Simulation summary

* a-InGaZnO4 (cooling rate 270 K/ps), O atom (bonded to 4 Zn; 2.85 Å from the defect) at an O vacancy (charge 0; the missing O was bonded to 2 In and 2 Zn; nearest metals Zn at 1.7 Å, In at 1.9 Å, In at 2.1 Å, Zn at 2.6 Å and Zn at 3.2 Å): HSE06 on r2SCAN geometries (remark: such values missed their lab check; a learned potential made the glass) quadrupole coupling C_Q of ¹⁷O 3.35 MHz